Calculated properties

Ti-doped ZnO (P63mc, 6.25% of Zn sites substituted, 2.6×10²¹ cm⁻³), periodic dopant array, charge state q = 0, cell fixed to the undoped r2SCAN lattice, local symmetry 3m by DFT (r2SCAN) (remark: not checked against measurements) -> mean nearest-neighbor distance of Ti 1.932 Å, shortest nearest-neighbor distance of Ti 1.931 Å, longest nearest-neighbor distance of Ti 1.934 Å, displacement of Ti from the lattice site 0.06 Å, magnetic moment per dopant 0.92 μB, mean nearest-neighbor distance of the replaced atom in the undoped host 1.973 Å